Q: What does r²SCAN+rVV10 give for a surface Hf atom (bonded to 5 O and F, and to N of the adsorbate; 3.4 Å below the adsorbate-free surface's top heavy atom) beside intact adsorbed NF3 on a-HfO$_2$ (6.7 F/nm²) (adsorbate coverage of 0.84 per nm²) (remark: one small patch, and a learned potential made the glass; the surface is metastable, as it has a lower form; at best metastable, as a reacted form is lower)?
A: The shortest Hf-O bond distance is 1.95 Å, the longest Hf–O bond is 2.46 Å, the Hf-F bond distance is 2.08 Å and the substrate–adsorbate bond distance d(Hf–N) is 2.68 Å.